First-principles data

bixbyite indium oxide (space group Ia-3, no. 206), C-on-O substitution (C_O), q = -1, 1 unpaired spin by DFT (r2SCAN) -> d(C–In) for the 4th nearest In atom 2.37 Å, bond-stretching force constant k between C and its 4th closest In atom 2.1 eV/Å²